First-principles data

Q: What does HSE06+D3(BJ) give for Au2K10AsP3 (space group P3m1) (remark: doubtful: it includes the strain energy of another functional's geometry)?
A: The energy of mixing from K5AuAs2 and K5AuP2 in the P63/mmc structure is 0.013 meV/atom.